Calculated properties

Calculations on a ScOBr/CdPSe3 heterobilayer with r²SCAN+rVV10 yield a binding energy per unit area of 10.2 meV Å⁻², a vdW gap width of 3.54 Å and an interface dipole Δ of -0.0236 eV. With r²SCAN+rVV10, we obtain for a ZnPS3/In2Se3-up heterobilayer a binding energy per unit area of 12.8 meV Å⁻², a vdW gap width of 3.50 Å and an interface dipole Δ of -0.0788 eV. Calculations on a HfS2/MoSTe heterobilayer with r²SCAN+rVV10 (remark: unreliable, as it has next to no gap) yield a binding energy per unit area of 16.4 meV Å⁻², a vdW gap width of 3.62 Å and an interface dipole Δ of 0.518 eV. With r²SCAN+rVV10, we obtain for a HgI2/ZrNCl heterobilayer a binding energy per unit area of 9.11 meV Å⁻², a vdW gap width of 3.51 Å and an interface dipole Δ of 0.0413 eV. Calculations on a WSeS/MoS2 heterobilayer with r²SCAN+rVV10 yield a binding energy per unit area of 17.7 meV Å⁻², a vdW gap width of 3.39 Å and an interface dipole Δ of -0.0195 eV. With r²SCAN+rVV10, we obtain for a MgBr2/ZrSeS heterobilayer a binding energy per unit area of 10.7 meV Å⁻², a vdW gap width of 3.39 Å and an interface dipole Δ of -0.0870 eV. With r²SCAN+rVV10, we obtain for a BiTeI/SnS2 heterobilayer a binding energy per unit area of 11.1 meV Å⁻², a vdW gap width of 3.57 Å and an interface dipole Δ of -0.0399 eV. Calculations on an AlOCl/WSeTe heterobilayer with r²SCAN+rVV10 yield a binding energy per unit area of 12.9 meV Å⁻², a vdW gap width of 3.69 Å and an interface dipole Δ of -0.110 eV. With r²SCAN+rVV10, we obtain for a Mo0.5W0.5Te2/InSe heterobilayer a binding energy per unit area of 14.2 meV Å⁻², a vdW gap width of 3.66 Å and an interface dipole Δ of -0.0720 eV. With r²SCAN+rVV10, we obtain for a MgCl2/SnSe heterobilayer a binding energy per unit area of 11.5 meV Å⁻², a vdW gap width of 3.59 Å and an interface dipole Δ of -0.142 eV. With r²SCAN+rVV10, we obtain for a ZrS2/WS2 heterobilayer a binding energy per unit area of 15.7 meV Å⁻², a vdW gap width of 3.38 Å and an interface dipole Δ of 0.0295 eV. With r²SCAN+rVV10, we obtain for a ZrS3/SnSe2 heterobilayer a binding energy per unit area of 14.5 meV Å⁻², a vdW gap width of 3.38 Å and an interface dipole Δ of -0.0807 eV.